Ta3W4 (R3), neutral W vacancy (site 2 of 2), 35-atom cell, W-rich
functional: optB88-vdW
remark: doubtful: it includes the strain energy of another functional's geometry
defect formation energy: 3.9 eV

In<sub>3</sub>GaS<sub>6</sub> (No. 146), neutral Xe interstitial, 30-atom cell, from the pure elements
functional: DFT-LDA
remark: doubtful: it includes the strain energy of another functional's geometry
defect formation energy: 2.8 eV

BAlAs<sub>2</sub> (No. 115), neutral antisite Al on the B sublattice, 32-atom cell, from the pure elements
functional: DFT (PBE)
defect formation energy: -1.6 eV

Al<sub>6</sub>As<sub>3</sub>SbP<sub>2</sub> (No. 8), neutral antisite Sb on the Al sublattice (site 2 of 4), 36-atom cell, from the pure elements
functional: DFT (PBE)
remark: doubtful: it includes the strain energy of another functional's geometry
defect formation energy: 2.7 eV

Ta<sub>3</sub>Nb<sub>5</sub>N<sub>8</sub> (No. 6), neutral vacant N site (site 2 of 4), 32-atom cell, from the pure elements
functional: PET-OMAD-S (machine-learned potential)
defect formation energy: 2.3 eV

AlBN<sub>2</sub> (No. 160), neutral vacant B site, 28-atom cell, from the pure elements
functional: DFT (PBE)
defect formation energy: 5.7 eV

Li3N (P6/mmm), neutral Li vacancy (2-fold site), 32-atom cell, N-rich
functional: DFT-LDA
remark: doubtful: it includes the strain energy of another functional's geometry
defect formation energy: 2.4 eV

MgCd<sub>2</sub>ZnS<sub>4</sub> (No. 156), neutral vacant S site (next to 1 Mg and 3 Zn), 32-atom cell, from the pure elements
functional: DFT (PBE)
remark: doubtful: it includes the strain energy of another functional's geometry
defect formation energy: 4.0 eV

BiGeSbTe4 (R3m, no. 160), Te_{Sb}^{0}, 28-atom cell, μ_i = μ_i(pure element)
functional: MACE-MPA-0 (machine-learned potential)
remark: doubtful: it includes the strain energy of another functional's geometry
defect formation energy: 0.7 eV

MoSSe3V (P3m1, no. 156), neutral vanadium-on-molybdenum antisite defect, 24-atom cell, μ_i = μ_i(pure element)
functional: MACE-MPA-0 (machine-learned potential)
remark: doubtful: it includes the strain energy of another functional's geometry
defect formation energy: 0.0 eV

lanthanum yttrium oxide (No. 156), neutral vacant O site (4-fold site), 30-atom cell, from the pure elements
functional: DFT (PBE)
remark: doubtful: it includes the strain energy of another functional's geometry
defect formation energy: 6.6 eV

Si<sub>2</sub>CGe (No. 115), neutral Li interstitial, 32-atom cell, from the pure elements
functional: PBE+D3(BJ)
remark: doubtful: it includes the strain energy of another functional's geometry
defect formation energy: 0.3 eV

Ge<sub>5</sub>Si (No. 4), neutral vacant Ge site (site 2 of 4), 24-atom cell, Ge-rich
functional: DFT (PBEsol)
remark: doubtful
defect formation energy: 2.5 eV

In<sub>3</sub>Ga<sub>2</sub>P<sub>4</sub>As (No. 8), neutral antisite As on the P sublattice (site 4 of 4), 30-atom cell, from the pure elements
functional: PBE+D3(BJ)
remark: doubtful: it includes the strain energy of another functional's geometry
defect formation energy: 0.0 eV

In<sub>2</sub>GaS<sub>4</sub> (No. 156), neutral vacant S site (next to 3 In), 28-atom cell, from the pure elements
functional: PBE+D3(BJ)
defect formation energy: 0.4 eV

YIn<sub>2</sub>AlO<sub>6</sub> (No. 146), neutral H interstitial, 40-atom cell, from the pure elements
functional: DFT (PBEsol)
defect formation energy: 1.6 eV